First-principles data

compound  space group  functional  remark  total magnetic moment per atom [μ_B/atom]
Al$_4$SiC$_4$  I$\bar{4}$2m  r2SCAN meta-GGA  -  0.00
Cs$_4$Ta$_3$Ni$_3$As$_6$  C222  r2SCAN+rVV10  the magnetic order is undecided  0.01
K$_4$Ti$_9$Sb$_6$Te$_6$  R$\bar{3}$m  r2SCAN+rVV10  the magnetic order is undecided  0.05
Li$_{14}$Ba$_8$Sr$_9$H$_{48}$  Fm$\bar{3}$m  r2SCAN meta-GGA  -  0.00
Sc$_8$Zr$_7$N$_6$  R$\bar{3}$m  r2SCAN meta-GGA  -  0.00
Rb$_3$Al$_2$Si$_2$  I4/mmm  r2SCAN+rVV10  -  0.00
Pd$_4$AgHg$_3$  Cmmm  r2SCAN meta-GGA  -  0.00
LiV$_3$O$_4$  Pm$\bar{3}$m  r2SCAN meta-GGA  -  0.00